Crystal  Space group  System  Method  IP [eV]
rhombohedral InGaZnO4(11-20) surface  R3m, #160  slab thickness = 6.6 Å  PBEsol  6.38